| crystal | space group | system | functional | result |
|---|---|---|---|---|
| Al₈PAs₅Sb₂ | R3m, no. 160 | - | PET-OMAD-S+D3(BJ) (machine-learned potential) | volume 23.3 Å3/atom |
| Al₄PAs₂Sb | Pmm2, no. 25 | - | PBE0 | computed smallest direct gap 2.087 eV |
| NbW₃ | Immm, no. 71 | P = 8 GPa | PET-OMAD-S (machine-learned potential) | lowest ω_opt(Γ) (< 0 if imaginary) 146.7 cm⁻¹ |
| MgCd₃Se₄ | P-43m, no. 215 | - | PET-OMAD-S (machine-learned potential) | shear modulus (VRH average) 14.01 GPa; Young's modulus E in the Hill approximation 38.37 GPa; maximum zone-centre vibrational frequency of the computational cell 269.8 cm⁻¹; mixing enthalpy with respect to F-43m MgSe and F-43m CdSe 1.870 meV per atom; ν_H 0.370; speed of sound (longitudinal, polycrystalline) 3.649 km/s |